{"formula": "trigonal CaH2O2", "sg": "P-3m1", "case": "neutral H vacancy defect, 45 atoms per supercell", "xc": "rVV10", "net μ_spin per cell [μ_B]": 1, "largest atomic spin magnetic moment [μ_B]": 0.809}
{"formula": "La3P2S", "sg": "P-3m1", "case": "(11-20) surface, 10.5 Å film", "xc": "HSE", "WF [eV]": 2.67}
{"formula": "RuCuAl2", "sg": "Fm-3m", "case": "(110) surface, 10.5 Å film", "xc": "rev-vdW-DF2", "remark": "doubtful: it includes the strain energy of another functional's geometry", "γ_surf [J m-2]": 1.60}
{"formula": "D019 WIr3", "case": "Rh replacing W, site fraction 1/6", "xc": "HSE", "electronic DOS in a window of about ±0.4 eV centered on the Fermi energy [states/eV per atom]": 0.513}
{"formula": "(110) tetragonal LaYAgZn surface", "sg": "P4mm", "case": "7.7-Å-thick slab", "xc": "r2SCAN+SOC", "remark": "doubtful: it includes the strain energy of another functional's geometry", "γ_surf [J m-2]": 0.98}
{"formula": "(010) orthorhombic CsNa2F3 surface", "sg": "Immm", "case": "9.1-Å-thick slab", "xc": "SOGGA", "ionisation energy [eV]": 6.00}
{"formula": "tetragonal Pd5AuCu2", "sg": "I4/mmm", "xc": "PET-OMAD-S (machine-learned potential)", "second-order elastic constant C44 [GPa]": 74.78, "Hill-averaged Poisson ratio": 0.373}
{"formula": "(110) orthorhombic Mg5Sn2 surface", "sg": "Ibam", "case": "13.1-Å-thick slab", "xc": "r2SCAN+rVV10", "electronic DOS in a window of about ±0.2 eV centered on the Fermi energy [states/eV per atom]": 0.308}
{"formula": "tetragonal CsK3Te2Cl8I4", "sg": "P-4m2", "xc": "WC", "remark": "doubtful: the cell and its end members may not have kept one structure", "mixing enthalpy with respect to I4/mmm Cs2TeCl4I2 and I4/mmm K2TeCl4I2 [meV per atom]": 1.960}
{"formula": "(100) tetragonal TaNb2C3 surface", "sg": "P4/nmm", "case": "7.9-Å-thick slab", "xc": "HSE", "remark": "doubtful: it includes the strain energy of another functional's geometry", "γ_surf [J m-2]": 3.46}
{"formula": "(100) tetragonal Ru3CoAl4 surface", "sg": "I4/mmm", "case": "4.2-Å-thick slab", "xc": "r2SCAN+rVV10", "γ_surf [J m-2]": 2.65}
{"formula": "monoclinic Nb4AsP3", "sg": "Pc", "case": "neutral P vacancy defect (site 2 of 3), 32-atom supercell, referenced to the pure elements", "xc": "MACE-MPA-0 (machine-learned potential)", "formation energy E_f [eV]": 3.45}
{"formula": "tetragonal Ag4SnSb", "sg": "P4/mmm", "xc": "HSE", "electronic DOS in a window of about ±0.2 eV centered on the Fermi energy [states/eV per atom]": 0.308}
{"formula": "In5Ga3S8", "sg": "Cm", "xc": "DFT-LDA", "calculated electronic band gap [eV]": 0.70}
{"formula": "cubic Ti3AuC", "sg": "Pm-3m", "case": "Mg replacing Ti, site fraction 1/21", "xc": "r²SCAN", "ΔE_sub [eV]": 1.28}
{"formula": "B4PAs2Sb", "sg": "Pmm2", "case": "S substituting for P, 1 in 8", "xc": "r²SCAN", "a-axis lattice constant [Å]": 3.431, "b [Å]": 3.423, "length of lattice vector c [Å]": 9.666, "average bond length at the dopant site (4 nearest neighbors) [Å]": 2.075, "volume change per atom [%]": 0.109}
{"formula": "(0001) hexagonal Mg2Ga surface", "sg": "P63/mmc", "case": "21.6-Å-thick slab", "xc": "GGA-PBEsol", "WF [eV]": 3.78}
{"formula": "(100) orthorhombic WRhPt surface", "sg": "Imm2", "case": "5.5-Å-thick slab", "xc": "r²SCAN", "γ_surf [J m-2]": 2.61}
{"formula": "V2Co3NiSi6", "sg": "R3m", "xc": "r²SCAN", "a-axis lattice constant [Å]": 3.782, "length of lattice vector c [Å]": 37.71}
{"formula": "rhombohedral MoB2", "case": "In replacing Mo, 25% In doping", "xc": "GGA-PBEsol", "electronic DOS in a window of about ±0.4 eV centered on the Fermi energy [states/eV per atom]": 0.277}
{"formula": "CrIr2Rh", "sg": "Ama2", "case": "Ru substituting for Rh, 1 in 8", "xc": "r²SCAN", "remark": "doubtful", "a-axis lattice constant [Å]": 4.306, "b [Å]": 9.384, "length of lattice vector c [Å]": 5.409, "average bond length at the dopant site (12 nearest neighbors) [Å]": 2.675, "volume change per atom [%]": 0.005}
{"formula": "VPt3", "sg": "Pm-3m", "case": "(311) surface, 5.8 Å film", "xc": "GGA-PBEsol", "γ_surf [J m-2]": 2.44}
{"formula": "monoclinic In2Al3As2Sb3", "sg": "Cm", "case": "Si replacing As (next to 1 Al and 3 In), site fraction 1/6", "xc": "HSE", "calculated largest eigenvalue gap in the neighborhood of the Fermi level [eV]": 0.953, "calculated HOMO-LUMO energy gap ΔE_HL [eV]": 0.000}
{"formula": "tetragonal Hf9In2Al", "sg": "P4/mmm", "case": "neutral In vacancy defect, 24 atoms per supercell", "xc": "OFR2", "electronic DOS in a window of about ±0.4 eV centered on the Fermi energy [states/eV per atom]": 0.918}